DFT results

crystal & symmetry & method & remark & energy of mixing from KBC and KGaC in the P63/mmc structure [meV/atom] \\
\hline
Ga$_3$K$_4$BC$_4$ & Imm2 & GGA-PBEsol & doubtful: the cell and its end members may not have kept one structure & 112.2 \\